Simulation summary

Within r²SCAN+rVV10, the reaction Zn-O + NH3 → Zn-NH2 + H-O of one molecule with one Zn-O bond in amorphous-phase Zn2SiO4 (representative Zn–O bond of 1.98 Å, attacked Zn 4-coordinated by O, leaving O bonded to 1 Si and 2 Zn at 100° and 121° to the bond, transition state) (remark: a learned potential made the glass; other bonds change too; the attacked bond doesn't fully break) is found to have a Bader charge on Zn at the site of attack of 1.31 e, a Bader charge on the leaving O atom of -1.46 e, a net Bader charge on the reacting molecule's N of -1.33 e and a transferred-H Bader charge of 0.61 e.

The reaction Zn-O + H2O → Zn-OH + H-O of one molecule with one Zn-O bond in amorphous ZnSnO3 (at one 1.99 Å bond picked as typical, with the attacked Zn bonded to 4 O, and the leaving O to 4 Zn at angles of 90°, 109° and 113° to the bond, at the transition state) was studied in r²SCAN+rVV10 (remark: a learned potential made the glass; other bonds change too), where its Bader charge on Zn at the site of attack equals 1.30 e, its Bader charge on the leaving O atom equals -1.30 e, its net Bader charge on the reacting molecule's O equals -1.32 e and its transferred-H Bader charge equals 0.62 e.